Calculated properties

compound & space group & case & functional & remark & result \\
\hline
Sc₂SeTe₂ & - & 2D sheet, ε_yy = +3%, other strain components zero, y in-plane and ⊥ shortest lattice vector & PBE & - & mean NN distance 2.802 Å; vertical height h between the lowest and highest atoms 6.601 Å; min. Se–1NN distance 2.649 Å; longest Se bond length in the first coordination shell 2.667 Å \\
Na2O & Fm-3m & +2.4% biaxial strain in the (110) plane, other dimensions held & PBEsol & - & mean NN distance 2.414 Å; min. Na–1NN distance 2.414 Å; longest Na bond length in the first coordination shell 2.451 Å \\
Ge₂MoNiPd₂ & P4̄m2, tetragonal & (100) plane strained biaxially by -1.6% & r²SCAN & doubtful: the cells may differ in a second way, such as a distortion that only some of them made, so their differences needn't come from the stated change & mean NN distance 2.459 Å; min. Mo–1NN distance 2.523 Å; longest Mo bond length in the first coordination shell 2.582 Å \\
InCl & - & sheet & PBE & - & mean NN distance 2.852 Å; vertical height h between the lowest and highest atoms 3.376 Å; lattice parameter a 4.462 Å; average nearest-neighbor distance at the 5-coordinate Cl site 3.129 Å \\
Cu₃In & P3̄m1, trigonal & keeping the Ag₃In lattice & PBEsol & - & mean NN distance 2.678 Å; average nearest-neighbor distance at the 12-coordinate Cu site 2.902 Å \\
As₄In₆PSb & R3, rhombohedral & uniaxial strain ∥ [11̄00]: +1%, transverse dimensions constant & PBE & - & mean NN distance 2.665 Å; min. As–1NN distance 2.684 Å; longest As bond length in the first coordination shell 2.715 Å \\
YSc & P-6m2 & +2.4% biaxial strain in the (0001) plane, other dimensions held & PBEsol & - & mean NN distance 3.354 Å; min. Y–1NN distance 3.354 Å; longest Y bond length in the first coordination shell 3.529 Å \\
PbSn & P3m1, trigonal & keeping the PbGe lattice & PBEsol & - & mean NN distance 2.958 Å; average distance from the Sn site to its first coordination shell 2.940 Å \\
O₄Zn₃ & Fd3̄m, cubic & keeping the Co₃O₄ lattice & PBEsol & - & mean NN distance 1.860 Å; average distance from the Zn site to its first coordination shell 1.911 Å \\
CdCu₂O₄Sn & P3̄m1, trigonal & (101̄0) biaxial strain, ε_∥ = +1%, ε_⊥ = 0 & PBEsol & - & mean NN distance 1.910 Å; min. Cd–1NN distance 2.282 Å; longest Cd bond length in the first coordination shell 2.290 Å \\
CoNi₂PtSi₄ & Pm, monoclinic & uniaxial strain ∥ [001]: +2%, transverse dimensions constant & r²SCAN & - & mean NN distance 2.307 Å; min. Ni–1NN distance 2.252 Å; longest Ni bond length in the first coordination shell 2.834 Å \\
InP & P6₃mc, hexagonal & keeping the InAs lattice & PBE & - & mean NN distance 2.672 Å; average nearest-neighbor distance at the 4-coordinate P site 2.675 Å \\